DFT results

## near-interface Si-O bond in HfO2/SiO2 on Si(110), 1.0 Å into the amorphous SiO2 from interface 1, the upper (110) face of Si against SiO2, total charge 0, reaction: among the atoms of Si-O + H2O, a step that breaks O-H and forms O-H, O-Hf and Si-O
HISS results
remark: one path at one site in one model; an end point may not be fully relaxed; may include a change elsewhere in the stack; not checked against measurements
reaction energy (final less initial state): 0.34 eV

## vacant O site near the boundary between non-crystalline HfO2 and non-crystalline SiO2 (model 2), 1.8 Å into the amorphous HfO2 from interface 1, total charge 0, reaction: among the atoms of the O vacancy + H2, a step that breaks Hf-O, Hf-O, Hf-H, Hf-H, Hf-O and Hf-O and forms Hf-H, Hf-H, Hf-O and Hf-H
r²SCAN results
remark: one path at one site in one model; not checked against measurements
reaction energy (final less initial state): -0.75 eV

## an O vacancy near the interface of amorphous ZrO2 on amorphous Al2O3, 0.6 Å into the amorphous ZrO2 from interface 1, total charge 0, reaction: the O vacancy + H2 → 2 H on its cations
HISS results
remark: one path at one site in one model; the H2 is bound to the site; an end point may not be fully relaxed; the start is hardly a minimum; not checked against measurements
reaction energy (final less initial state): -1.29 eV

## •Ge≡Ge3 defect near the Al2O3/Ge(001) interface, 0.6 Å into the Ge from interface 2, the lower (001) face of Ge against Al2O3, total charge 0, reaction: among the atoms of Ge• + HCl, a step that breaks O-Al, Al-Cl, O-H and Al-Cl and forms Ge-Cl, Ge-H and Al-O
HISS results
remark: one path at one site in one model; not checked against measurements
reaction energy (final less initial state): 2.17 eV

## normal Si-Si bond near the SiO2/Si0.25Ge0.75(001) interface (relaxed Si0.25Ge0.75), 0.7 Å into the Si0.25Ge0.75 from interface 2, total charge 0, reaction: Si-Si + NH3 → Si-NH2 + H-Si
HSE06 results
remark: one path at one site in one model; an end point may not be fully relaxed; the path dips below its start; not checked against measurements
reaction energy (final less initial state): -0.20 eV

## arsenic dangling bond backed by two Ga atoms and one As atom, near an Al2O3/GaAs(001) (As-terminated) interface, 1.2 Å into the GaAs from interface 1, the upper As-terminated (001) face of GaAs against Al2O3, total charge 0, reaction: As• + HF → As-F + H
LC-ωPBE results
remark: one path at one site in one model; the dangling bond's spin starts on another atom; the released atom ends up bonded, not free; an end point may not be fully relaxed; the path dips below its start; the path dips below its end; not checked against measurements
reaction energy (final less initial state): 1.12 eV